First-principles data

PBEsol run on Σ25 [001](710) symmetrical tilt grain boundary in face-centered cubic aluminum (remark: not checked against measurements) finished: W_sep = 1.77 J m-2